Within B2GP-PLYP-D3(BJ)//ωB97X-D3(BJ), the gas-phase dissociative ionization e⁻ + SbH2(iPr) → SbH(iPr) + H⁺ + 2 e⁻ (remark: not checked against measurements) is found to have a thermodynamic threshold energy at 0 K of 16.28 eV.

A Ga atom (bonded to 4 O; 3.72 Å from the defect) at an O vacancy holding one H (charge +1; as H on metal; the missing O was bonded to 3 Ga; nearest metals Ga at 1.7 Å, Ga at 1.9 Å, Ga at 2.1 Å, Ga at 3.3 Å and Ga at 3.4 Å) in amorphous Ga2O3 was studied in r2SCAN (remark: such values missed their lab check; a learned potential made the glass), where its ⁷¹Ga quadrupole coupling C_Q (eQV_zz/h) equals 30.4 MHz and its asymmetry parameter of the nuclear quadrupole interaction equals 0.26.

the exchange reaction BBr3(g) + SiH3N(CH3)2(g) → BBr2N(CH3)2(g) + SiH3Br(g) was studied in ωB97X-D3(BJ), where its length of the newly formed B–N bond in the first product equals 1.39 Å, its Mayer bond index for the B-N bond formed in the first product equals 1.54, its partial atomic charge (Hirshfeld) on B in product 1 equals 0.12 e, its r(Si–Br) for the bond formed in the second product equals 2.21 Å, its MBO of the newly formed Si–Br bond in product 2 equals 1.13 and its Hirshfeld (stockholder) charge on the second product's Si atom equals 0.31 e.

Co in an interstitial position in InGaZnO4 in #10 (cation-ordered structure, lowest-energy configuration along the migration path) was studied in PBEsol (remark: a rival form or path lies close; not checked against measurements), where its relaxation volume for q = +2, E_F at the VBM equals 19.4 Å^3 and its Ω_rel for q = +2 with E_F at the conduction-band minimum equals 26.0 Å^3.

Within PBE0-D3(BJ)/SMD//B3LYP-D4 with no outer waters, the aqueous conversion of [Ru(C6H15NO3)(H2O)3]³⁺ (octahedral, doublet, ligand bound by 2 alcohol OH and 1 amine N, protonated at alcohol O and coordinated alcohol O ×2) to [Ru(C6H15NO3)(H2O)4]³⁺ (octahedral, doublet, ligand bound by 1 alcohol OH and 1 amine N, protonated at alcohol O ×2 and coordinated alcohol O) (balanced by liquid water; ligand, in any protonation state: triethanolamine) (remark: not checked against measurements) is found to have a standard Gibbs free energy change at 25 °C of 22.7 kJ mol⁻¹.

Within r2SCAN-D4/SMD//B3LYP-D4, the H3PO4-facilitated splitting of the Si–N linkage of Si(NH2)(OH)2-NHSiH3 (a molecular model of silicon nitride) by water in aqueous media (1 M etchant, 3 more waters treated explicitly, associative channel) (remark: this method missed its lab check) is found to have a ΔG of the reactant complex vs. separated reactants (25 °C) of -23.1 kJ mol⁻¹, a Gibbs free energy change at 25 °C from the separated reactants to transition state 1 (Si-O bond-forming step) of 9.4 kJ mol⁻¹, a Gibbs free energy of the first intermediate (adduct) relative to the separated reactants at 25 °C of -15.2 kJ mol⁻¹, a ΔG of TS2 vs. separated reactants (H transfer, 25 °C) of -5.2 kJ mol⁻¹, a Gibbs free energy of the second intermediate (adduct) relative to the separated reactants at 25 °C of -6.8 kJ mol⁻¹ and a TS3 free energy referenced to the free reactants (H transfer, 25 °C) of -7.6 kJ mol⁻¹.

Within ωB97M(2)//PBE0-D3(BJ), the gas-phase reaction Rh(C2H4)2Cp → Rh(C2H4)2 + Cp (remark: not checked against measurements; far from the other functionals) is found to have a ΔH_rxn at 298 K of 386.3 kJ mol⁻¹.

Within HSE06 ΔSCF on r2SCAN geometries, a N–N defect pair (N_S–N_S) in 2H-MoS2 in #194 (2H polytype, at the measured lattice, charge 0, atom: N with 1 N at 1.53 Å and 3 Mo at 2.03 Å, part of the defect) (remark: such values missed their lab check) is found to have a N 1s binding energy minus that of nitrogen substituting for sulfur in charge state -1 of 2.63 eV.

Within r2SCAN ΔSCF, an In atom (with a share of the trapped electrons; neighbours O at 2.16, 2.26, 2.29 and 2.44 Å; nearest metal Ga at 2.71 Å; 1.89 Å from the defect) at an O vacancy (charge 0; the missing O was bonded to 1 In and 2 Ga; nearest metals Ga at 1.5 Å, In at 1.9 Å, Ga at 2.4 Å, Ga at 2.7 Å and Ga at 3.5 Å) in amorphous indium gallium oxide with an atomic In:Ga ratio of 3:1 (remark: not checked against measurements; a learned potential made the glass) is found to have an In 3d XPS binding energy shift vs. the mean over In atoms in the defect-free film of -0.26 eV.

A Mo atom occupying a Ga lattice site in zincblende GaSb in #216 was studied in HSE06 (remark: an unsure finite-size correction; spin-orbit coupling matters here, and is left out; less sure for a partly filled d or f shell), where its (+1/0) donor level above the valence band equals 0.25 eV, its (+1/0) donor level below the conduction band equals 0.63 eV, its (0/-1) acceptor level above the valence band equals 0.70 eV and its (0/-1) acceptor level below the conduction band equals 0.18 eV.

a two-atom system of uncharged Al and Mo in free space (lowest state found, E_int/V_nn, with V_nn the nuclear repulsion energy) was studied in scalar-relativistic r2SCAN (remark: not checked against measurements), where its Coulomb screening factor for atoms 1.8 Å apart equals 0.000600, its Coulomb screening factor for atoms 2 Å apart equals 0.000109, its Coulomb screening factor for atoms 2.2 Å apart equals -0.000202 and its Coulomb screening factor for atoms 2.4 Å apart equals -0.000338.

The etch step (*O)2SiF2 + H2O(g) → (*O)SiF2(OH) + *OH (H2O breaking the Si-O back bond; once the site has reacted with 1 HF) on amorphous SiO2 surface with an OH density of 4.1 nm⁻² (four-coordinate silicon site, initial bond distances 1.57 and 1.58 Å to fluorine, 1.59 and 1.61 Å to oxygen, 1.45 nm² cell) was studied in rev-vdW-DF2//r2SCAN+rVV10 (remark: r2SCAN+rVV10 missed its lab check on barriers; one patch of a glass that a learned potential made; one site of one small amorphous model; the surface is metastable, as it has a lower form), where its energy barrier from the adsorbed state equals 1.21 eV, its E_TS relative to the separated reactants equals 0.54 eV and its barrier height for the reverse reaction equals 0.67 eV.